{"compound": "Ru impurity at the bcc Mo Σ7 (321)[-111] symmetric tilt GB", "system": "1 solute atom per 0.93 nm²", "method": "GGA-PBEsol", "remark": "only its sign in r2SCAN was checked against measurements", "ΔW_sep per solute atom (Rice-Wang), solute at the most stable site of either fracture surface, negative for embrittlement [eV]": 0.13}
{"compound": "Cl at the Σ13 symmetric tilt grain boundary of fcc Cu with boundary plane (510) and tilt axis [001]", "system": "1 solute atom per 0.98 nm²", "method": "r²SCAN", "remark": "only its sign was checked against measurements", "free-surface minus interface segregation energy per solute atom (Rice-Wang, negative = embrittling), with the solute at its as-cleaved surface site [eV]": -2.73, "change in work of separation per area, solute retained at the site exposed by cleavage [J/m2]": -0.45}
{"compound": "Al substituting for Ni at the (011) twin boundary in MnP-type NiSi", "system": "one solute atom per 0.66 nm²", "method": "r²SCAN", "remark": "not checked against measurements", "ΔW_sep per solute atom (Rice-Wang), solute at the most stable site of either fracture surface, negative for embrittlement [eV]": -0.75, "solute-induced change in work of separation, with the solute at its most stable site on either fracture surface [J/m2]": -0.18, "fracture-surface segregation energy, lowest over the sites of both surfaces, relative to substitutional solute in bulk NiSi (negative = attractive) [eV]": -1.44}
{"compound": "O at the coincidence interface of Mo(110) with TiN(001)", "system": "one solute atom per 0.84 nm², matched at 12:10 surface cells, rotated by 26.2°, TiN strained by -1.9% and -4.1%", "method": "r²SCAN", "remark": "this method missed its lab check; an idealized interface, with no sites tried inside the TiN; the fracture surfaces are metastable", "Rice-Wang change in work of separation per solute atom, solute on the Mo fracture surface (negative if embrittling) [eV]": -1.71, "change in work of separation per unit area (solute on the Mo fracture surface) [J/m2]": -0.33}
{"compound": "Cu_W at the (103)[010] symmetric tilt grain boundary in C11b WSi₂", "system": "1 solute atom per 1.00 nm²", "method": "RPBE", "remark": "not checked against measurements", "ΔW_sep per solute atom (Rice-Wang), solute at the most stable site of either fracture surface, negative for embrittlement [eV]": -2.13}
{"compound": "Cu substituting for Co at the coincidence interface of Si-terminated CoSi2(111) with N-terminated WC-type TaN(0001)", "system": "Γ = 1/0.86 atoms/nm², 7:12 interface supercell, twisted by 10.9°, TaN lattice strained -2.2% and -2.2%", "method": "RPBE", "remark": "the same calculation in r2SCAN missed its lab check; an idealized interface, with no sites tried inside the TaN; a lower structure may exist; the clean interface may be only metastable; the conductor would break within itself first; the fracture surfaces are metastable", "Rice-Wang ΔW_sep per solute, solute retained on the cleaved TaN surface (< 0 embrittling) [eV]": 1.20}
{"compound": "P substituting for Ru at the Σ3 (112)[1-10] symmetric tilt grain boundary in RuAl with the CsCl structure", "system": "1 solute atom per 0.87 nm²", "method": "RPBE", "remark": "not checked against measurements", "ΔW_sep per solute atom (Rice-Wang), solute at the most stable site of either fracture surface, negative for embrittlement [eV]": -3.06}
{"compound": "interstitial H at the coincidence interface of Si-terminated CoSi2(111) with two sheets of graphene", "system": "one solute atom per 1.10 nm², matched at 3:7 surface cells, rotated by 10.9°, graphene strained by 0.1% and 0.1%", "method": "RPBE+D4", "remark": "the same calculation in r2SCAN missed its lab check; an idealized interface, with no sites tried inside the graphene", "Rice-Wang strengthening energy per solute atom (negative if embrittling) with the solute on the graphene fracture surface [eV]": 2.04}
{"compound": "N at the coincidence interface of Mo(110) with N-terminated wurtzite AlN(000-1)", "system": "one solute atom per 0.84 nm², matched at 6:5 surface cells, rotated by 19.5°, AlN strained by 1.4% and -0.6%", "method": "RPBE", "remark": "the same calculation in r2SCAN missed its lab check; an idealized interface, with no sites tried inside the AlN; includes a transfer of charge that parted faces wouldn't have", "Rice-Wang ΔW_sep per solute, solute retained on the cleaved AlN surface (< 0 embrittling) [eV]": -0.08}
{"compound": "Σ5 (310)[001] symmetric tilt coincidence-site-lattice boundary in CsCl-type RhAl with Cu occupying the Rh site", "system": "1 solute atom per 0.84 nm²", "method": "r²SCAN", "remark": "not checked against measurements", "ΔW_sep per solute atom (Rice-Wang), solute at the most stable site of either fracture surface, negative for embrittlement [eV]": -0.11, "solute-induced change in work of separation, with the solute at its most stable site on either fracture surface [J/m2]": -0.02, "fracture-surface segregation energy, lowest over the sites of both surfaces, relative to substitutional solute in bulk RhAl (negative = attractive) [eV]": -1.20}
{"compound": "Ni at the Mo(110)/β-Si₃N₄(0001) coincidence interface", "system": "Γ = 1/1.05 atoms/nm², 15:2 interface supercell, twisted by 19.5°, Si₃N₄ lattice strained 3.6% and 1.5%", "method": "RPBE", "remark": "the same calculation in r2SCAN missed its lab check; an idealized interface, with no sites tried inside the Si3N4; the fracture surfaces are metastable", "Rice-Wang change in work of separation per solute atom, solute on the Mo fracture surface (negative if embrittling) [eV]": 0.71}
{"compound": "interstitial O at the coincidence interface of NiAl(110) with bcc Ta(110)", "system": "area per solute 0.70 nm², surface cell ratio 2:3, relative rotation 0°, residual Ta strain 0.1% / 0.1%", "method": "GGA-PBEsol", "remark": "the same calculation in r2SCAN missed its lab check; an idealized interface, with no sites tried inside the Ta; the conductor would break within itself first", "Rice-Wang ΔW_sep per solute, solute retained on the cleaved NiAl surface (< 0 embrittling) [eV]": 1.18}
{"compound": "interstitial H at the coincidence interface of Al-terminated θ-CuAl2(001) with TiN(001)", "system": "Γ = 1/0.72 atoms/nm², 1:4 interface supercell, twisted by 0°, TiN lattice strained 0.3% and 0.3%", "method": "RPBE", "remark": "the same calculation in r2SCAN missed its lab check; an idealized interface, with no sites tried inside the TiN", "Rice-Wang ΔW_sep per solute, solute retained on the cleaved TiN surface (< 0 embrittling) [eV]": 0.34}
{"compound": "S at the coincidence interface of Mo(110) with bcc Ta(110)", "system": "one solute atom per 0.63 nm², matched at 9:8 surface cells, rotated by 19.5°, Ta strained by 1.1% and 1.1%", "method": "GGA-PBEsol", "remark": "the same calculation in r2SCAN missed its lab check; an idealized interface, with no sites tried inside the Ta; an atom of the conductor has entered the other material", "Rice-Wang change in work of separation per solute atom, solute on the Ta fracture surface (negative if embrittling) [eV]": -3.55}
{"compound": "Ti substituting for Al at the Σ3 (112)[1-10] symmetric tilt grain boundary in L12 Al3Sc", "system": "one solute atom per 1.64 nm²", "method": "GGA-PBEsol", "remark": "not checked against measurements; the cut leaves faces that lie above the crystal's plain ones", "ΔW_sep per solute atom (Rice-Wang), solute at the most stable site of either fracture surface, negative for embrittlement [eV]": 0.38}
{"compound": "O in hcp Ru at the symmetric tilt grain boundary with boundary plane (11-24) and rotation axis [1-100]", "system": "1 solute atom per 0.65 nm²", "method": "GGA-PBEsol", "remark": "only its sign in r2SCAN was checked against measurements", "free-surface minus interface segregation energy per solute atom (Rice-Wang, negative = embrittling), with the solute at its as-cleaved surface site [eV]": -2.29}
{"compound": "Si impurity at the Sigma 3 (112) symmetric tilt boundary about [1-10] in bcc W", "system": "1 solute atom per 0.74 nm²", "method": "r²SCAN", "remark": "only its sign was checked against measurements", "ΔW_sep per solute atom (Rice-Wang), solute at the most stable site of either fracture surface, negative for embrittlement [eV]": -1.79, "solute-induced change in work of separation, with the solute at its most stable site on either fracture surface [J/m2]": -0.39}
{"compound": "interstitial H solute at the [1-10] Σ9 (221) symmetric tilt grain boundary in CsCl-type NiAl", "system": "1 solute atom per 0.74 nm²", "method": "RPBE", "remark": "not checked against measurements; the cut leaves faces that lie above the crystal's plain ones", "ΔW_sep per solute atom (Rice-Wang), solute at the most stable site of either fracture surface, negative for embrittlement [eV]": -0.82}
{"compound": "H-doped Σ11 (113)[1-10] symmetric tilt grain boundary in fcc Rh", "system": "1 solute atom per 0.84 nm²", "method": "GGA-PBEsol", "remark": "only its sign in r2SCAN was checked against measurements", "free-surface minus interface segregation energy per solute atom (Rice-Wang, negative = embrittling), with the solute at its as-cleaved surface site [eV]": -0.63}
{"compound": "Cu at the Rh/TiN coincidence phase boundary with (111) planes facing each other and N-terminated TiN", "system": "Γ = 1/1.00 atoms/nm², 16:13 interface supercell, twisted by 13.9°, TiN lattice strained -0.4% and -0.4%", "method": "r²SCAN", "remark": "this method missed its lab check; an idealized interface, with no sites tried inside the TiN; the host has moments that may be an artifact", "Rice-Wang change in work of separation per solute atom, solute on the Rh fracture surface (negative if embrittling) [eV]": 0.11, "change in work of separation per unit area (solute on the Rh fracture surface) [J/m2]": 0.02}
{"compound": "interfacial Re in the Mo(110)/N-TaN(0001) coincidence interface (N-terminated TaN, WC structure type)", "system": "Γ = 1/1.05 atoms/nm², 15:14 interface supercell, twisted by 0.4°, TaN lattice strained 1.4% and -0.7%", "method": "RPBE", "remark": "the same calculation in r2SCAN missed its lab check; an idealized interface, with no sites tried inside the TaN; the fracture surfaces are metastable", "Rice-Wang ΔW_sep per solute, solute retained on the cleaved TaN surface (< 0 embrittling) [eV]": 1.00}
{"compound": "interstitial N at the coincidence interface of Si-terminated CoSi2(111) with N-terminated wurtzite AlN(000-1)", "system": "Γ = 1/1.10 atoms/nm², 9:13 interface supercell, twisted by 13.9°, AlN lattice strained 0.7% and 0.7%", "method": "RPBE", "remark": "the same calculation in r2SCAN missed its lab check; an idealized interface, with no sites tried inside the AlN; the conductor would break within itself first", "Rice-Wang ΔW_sep per solute, solute retained on the cleaved CoSi₂ surface (< 0 embrittling) [eV]": 0.83}
{"compound": "interstitial B at the Si-terminated CoSi₂(111)/Si-terminated 3C-SiC(111) coincidence interface", "system": "Γ = 1/1.10 atoms/nm², 9:13 interface supercell, twisted by 13.9°, SiC lattice strained 1.5% and 1.5%", "method": "RPBE", "remark": "the same calculation in r2SCAN missed its lab check; an idealized interface, with no sites tried inside the SiC; includes a transfer of charge that parted faces wouldn't have", "Rice-Wang ΔW_sep per solute, solute retained on the cleaved SiC surface (< 0 embrittling) [eV]": -0.20}
{"compound": "H at the Rh(111)/bcc Ta(110) coincidence interface", "system": "area per solute 0.75 nm², surface cell ratio 6:5, relative rotation 19.5°, residual Ta strain -0.4% / -2.4%", "method": "RPBE", "remark": "the same calculation in r2SCAN missed its lab check; an idealized interface, with no sites tried inside the Ta; the conductor would break within itself first", "Rice-Wang change in work of separation per solute atom, solute on the Ta fracture surface (negative if embrittling) [eV]": -1.11}